Calculated properties

Task: estimate the r²SCAN+rVV10 result for indium neptunium iodide (InNpI4) in No. 15.
Answer: formation energy -1.06 eV/atom

Task: estimate the r2SCAN result for the Zr-Rh compound Zr3Rh5 in No. 63.
Answer: formation energy -0.86 eV/atom

Task: estimate the r2SCAN result for rubidium copper oxide (Rb3Cu5O4) in No. 14.
Answer: formation energy -0.94 eV/atom

Q: What does r2SCAN give for copper thorium sulfide (Cu2Th3S7) in No. 173?
A: The formation energy is -1.82 eV/atom.

Task: estimate the r²SCAN+rVV10 result for rubidium lanthanum cadmium selenide (RbLaCdSe3) in No. 63.
Answer: formation energy -1.62 eV/atom

Q: What does r2SCAN give for SrPtZn4 in P-6m2?
A: The formation energy is -0.44 eV/atom.

Q: What does r2SCAN give for lithium plutonium cobalt phosphide (LiPuCo2P2) in No. 164?
A: The formation energy is -0.85 eV/atom.

Q: What does r²SCAN+rVV10 give for TlAgB2Cl8 in No. 148?
A: The formation energy is -1.11 eV/atom.

Task: estimate the r2SCAN result for the Ca-Ag-Ga compound Ca3Ag2Ga in No. 123.
Answer: formation energy -0.34 eV/atom

Q: What does r2SCAN give for the Nb-Re compound NbRe in No. 221?
A: The formation energy is -0.36 eV/atom.

Task: estimate the r2SCAN result for the La-Au-In-Al compound LaAu4InAl2 in No. 166.
Answer: formation energy -0.56 eV/atom

Q: What does r2SCAN give for the La-Pd-Au compound LaPd2Au4 in No. 139?
A: The formation energy is -0.56 eV/atom.

Task: estimate the r2SCAN result for the Ca-Mg-Cu compound Ca4Mg3Cu2 in No. 12.
Answer: formation energy -0.07 eV/atom

Q: What does r2SCAN give for magnesium platinum antimonide (Mg2Pt9Sb) in No. 123?
A: The formation energy is -0.50 eV/atom.

Task: estimate the r2SCAN result for the Ba-Sc-Mg-Sn compound Ba2ScMg3Sn4 in No. 115.
Answer: formation energy -0.60 eV/atom

Task: estimate the r2SCAN result for the Cu-Zn-Ga compound Cu6Zn3Ga2 in No. 12.
Answer: formation energy -0.04 eV/atom

Q: What does r²SCAN+rVV10 give for lithium strontium bismuth chloride (LiSrBiCl6) in No. 163?
A: The formation energy is -1.93 eV/atom.

Task: estimate the r²SCAN+rVV10 result for potassium calcium uranium telluride (K3Ca2UTe6) in No. 12.
Answer: formation energy -1.43 eV/atom

Q: What does r2SCAN give for the Y-Ni-Ru compound Y4Ni2Ru in No. 12?
A: The formation energy is -0.26 eV/atom.

Q: What does r²SCAN+rVV10 give for Ag3NpI2Cl6 in No. 12?
A: The formation energy is -1.14 eV/atom.

Task: estimate the r²SCAN+rVV10 result for sodium silver mercury chloride (NaAgHg2Cl6) in No. 15.
Answer: formation energy -1.03 eV/atom

Task: estimate the r2SCAN result for Au3Al in Pmmn.
Answer: formation energy -0.21 eV/atom

Q: What does r2SCAN give for RbKCaH4 in I4mm?
A: The formation energy is -0.43 eV/atom.

Task: estimate the r2SCAN result for La2MgRhO6 in P-1.
Answer: formation energy -2.79 eV/atom